rev-vdW-DF2 gives the reaction chd* → cyclo[CH2CHCHCHCHCH]* + H* on Ru(0001) precovered with 9.8 O per nm² (1.02 nm² cell, chd: 1,3-cyclohexadiene) (remark: this method missed its lab check on clean surfaces' barriers) a ΔEa,app (covered − clean), with gas-phase reference states of 1.29 eV.

r2SCAN+rVV10//rev-vdW-DF2 predicts that the reaction Rh(cod)(Cp)* → Rh(cod)* + (Cp)* on Rh(111) precovered with 5.1 O per nm² (1.57 nm² cell, cod: 1,5-cyclooctadiene) (remark: the same calculation in rev-vdW-DF2 missed its lab check on clean surfaces' barriers; the clean surface's value is doubtful; the saddle is mainly another motion than the bond's breaking; the slab's lower magnetic state isn't used) has a ΔEa,app (covered − clean), with gas-phase reference states of 0.07 eV.